First-principles data

Formula  System  Method  Remark  Core-level C 1s binding-energy shift (relative to C bonded to H and 2 C in gaseous pyrrole) [eV]
dried non-crystalline SiO2 with strained, surface-exposed Si and free OH at an areal density of 1.4 nm⁻²  C atom (bonded to H and 2 C; C-C 1.37 to 1.44 Å) of intact adsorbed pyrrole, coverage = 0.69/nm2  HSE06 ΔSCF on r2SCAN+rVV10 geometries  not checked against measurements; one small patch, and a learned potential made the glass; the surface is metastable, as it has a lower form; less sure, as electrons probably drifted into a level that the hole pulls down  1.79